## ZrSi2 (space group Fddd), same cell size and shape as TiSi2
DFT (PBEsol) results
λ: 0.310
electronic MFP λ_e (T = 300 K): 14.17 nm

## SnZn2O3 (space group I4/mmm)
AM05 results
DOS within ~0.2 eV of E_F: 0.115 states/eV per atom

## Ru2GeTa (space group P4/mmm)
MACE-MPA-0 (machine-learned potential) results
heat of formation: -0.34 eV per atom

## delta-TiH2
DFT (PBEsol) results
DOS within ~0.2 eV of E_F: 0.562 states/eV per atom
mean Fermi velocity ⟨v_F⟩: 1.948 10⁵ m/s
free-carrier plasma energy averaged over all directions: 2.952 eV
orientation-averaged ρλ product: 10.65 10⁻¹⁶ Ω m²

## InAl3P4 (space group R3m)
DFT-LDA results
average electron effective mass: 0.33 m0

## HfNbSi (space group P3m1), same cell size and shape as HfMoSi
DFT (PBE) results
DOS within ~0.2 eV of E_F: 0.600 states/eV per atom
mean Fermi velocity ⟨v_F⟩: 4.568 10⁵ m/s

## CaAlSiH (space group P3m1)
DFT-LDA results
heat of formation: -0.48 eV per atom

## ZnO (space group F-43m), -4.5% uniaxial strain along [111]
SCAN results
theoretical minimum direct band gap: 1.031 eV
measured: unstrained ZnO (zinc blende, F-43m): band gap = 3.27 eV